| Formula | Case | Functional | Remark | Result |
|---|---|---|---|---|
| gaseous SnMe(OMe)3 | name: trimethoxo(methyl)tin | G0W0@ωB97X-D3(BJ)//ωB97X-D3(BJ) | not checked against measurements | binding energy of occupied level 8 (counted from the highest, with levels of like energy grouped) 15.8 eV; binding energy of occupied level 9 (counted from the highest, with levels of like energy grouped) 17.3 eV; binding energy of occupied level 10 (counted from the highest, with levels of like energy grouped) 21.9 eV; binding energy of occupied level 11 (counted from the highest, with levels of like energy grouped) 23.1 eV; binding energy of occupied level 12 (counted from the highest, with levels of like energy grouped) 30.1 eV |
| gaseous Mg(iPr-amd)2 | name: bis(N,N'-diisopropylacetamidinato)magnesium | G0W0@ωB97X-D3(BJ)//ωB97X-D3(BJ) | not checked against measurements | binding energy of occupied level 8 (counted from the highest, with levels of like energy grouped) 12.2 eV; binding energy of occupied level 9 (counted from the highest, with levels of like energy grouped) 12.6 eV; binding energy of occupied level 10 (counted from the highest, with levels of like energy grouped) 13.3 eV; binding energy of occupied level 11 (counted from the highest, with levels of like energy grouped) 13.5 eV; binding energy of occupied level 12 (counted from the highest, with levels of like energy grouped) 13.8 eV; binding energy of occupied level 13 (counted from the highest, with levels of like energy grouped) 14.1 eV |
| gaseous ClF3 | name: chlorine trifluoride | G0W0@ωB97X-D3(BJ)//ωB97X-D3(BJ) | not checked against measurements | binding energy of occupied level 8 (counted from the highest, with levels of like energy grouped) 20.4 eV; binding energy of occupied level 9 (counted from the highest, with levels of like energy grouped) 28.1 eV; binding energy of occupied level 10 (counted from the highest, with levels of like energy grouped) 37.3 eV; binding energy of occupied level 11 (counted from the highest, with levels of like energy grouped) 40.6 eV |
| gaseous GaCl(OH)2 | name: chlorodihydroxogallium | G0W0@ωB97X-D3(BJ)//ωB97X-D3(BJ) | not checked against measurements | binding energy of occupied level 8 (counted from the highest, with levels of like energy grouped) 18.1 eV; binding energy of occupied level 9 (counted from the highest, with levels of like energy grouped) 25.2 eV; binding energy of occupied level 10 (counted from the highest, with levels of like energy grouped) 27.6 eV; binding energy of occupied level 11 (counted from the highest, with levels of like energy grouped) 27.7 eV; binding energy of occupied level 12 (counted from the highest, with levels of like energy grouped) 31.3 eV |